Computed values

crystal & system & functional & remark & ground-state QTAIM charge of W [e] & QTAIM charge of W in the presence of the core hole, including the hole's charge [e] \\
\hline
pristine W(110) & surface W atom (bonded to 10 W, and to O of the adsorbate; 0.3 Å above the adsorbate-free surface's top heavy atom) beside intact adsorbed O2, coverage 0.88 per nm² & r2SCAN on r2SCAN+rVV10 geometries & at best metastable, as a reacted form is lower & 0.47 & -0.07 \\